B2 ZnY [Pm-3m] by GGA-PBEsol → lattice constant a 3.519 Å, density 5.881 g/cm³, mean distance to the nearest neighbour 3.047 Å [experiment: a = 3.577 Å (CsCl type, 298 K)]